First-principles data

* monoclinic yttrium scandium indium nitride (Y$_{4}$Sc$_{3}$InN$_{8}$) (P2/m), +2% [001] uniaxial strain: GGA-PBEsol calculated VBM–CBM gap 0.3 eV
* orthorhombic lithium manganese tin oxide (LiMnSnO$_{4}$) (Pmc2$_{1}$), ferromagnetic order: HSE03 calculated VBM–CBM gap 2.2 eV
* monoclinic VTi$_{3}$Si$_{3}$Ge (Pm): LDA calculated VBM–CBM gap 0.0 eV
* trigonal intermetallic CoPd$_{3}$Cu$_{2}$Sn$_{6}$ (P$\bar{3}$m1), -3% [0001] uniaxial strain: r²SCAN calculated VBM–CBM gap 0.0 eV
* PbSrRu2O6 (Fm-3m): vdW-DF-cx calculated VBM–CBM gap 0.0 eV
* orthorhombic GaAlAsSb (Pmm2): r2SCAN+rVV10 calculated VBM–CBM gap 0.4 eV
* orthorhombic magnesium hafnium oxide (Mg$_{3}$Hf$_{2}$O$_{7}$) (Cmc2$_{1}$), under biaxial strain of +1.5% in the (001) plane: PBE0@PBE calculated VBM–CBM gap 6.7 eV
* cubic perovskite CsCdF3 (Pm-3m), -1% biaxial strain in the (001) plane: HSE06@PBE calculated VBM–CBM gap 5.3 eV
* orthorhombic PAsO$_{4}$ (Pnma), under biaxial strain of -1% in the (100) plane: rev-vdW-DF2 calculated VBM–CBM gap 4.6 eV
* W7Mo (P-4m2), -2% uniaxial strain along [110]: r²SCAN calculated VBM–CBM gap 0.0 eV
* B2 CoGa (Pm-3m), -4.5% biaxial strain in the (001) plane: LDA calculated VBM–CBM gap 0.0 eV
* WMo3S4Te4 (Pm), +3% biaxial strain in the (001) plane, other dimensions held: GGA-PBE calculated VBM–CBM gap 0.4 eV